Calculated properties

According to DFT (r2SCAN), KCr5S8 (potassium chromium sulfide) [No. 12] has a formation energy of -1.15 eV per atom. At the DFT (r2SCAN) level, CaMg5S6 (calcium magnesium sulfide) [No. 12] shows a formation energy of -1.79 eV per atom. According to r²SCAN+rVV10, Bi4SeS5 [No. 12] (remark: without LO-TO splitting) has a highest zone-center phonon of 281 cm⁻¹. According to DFT (r2SCAN), MgZn7O8 (magnesium zinc oxide) [No. 156] has a strongest Raman line of 99 cm-1, a strongest Raman line percent of area of 24, a strongest Raman line efficiency of 13 ×10⁻⁹ per cm per sr, a total Raman efficiency of 56 ×10⁻⁹ per cm per sr and a mean electronic permittivity of 4.05.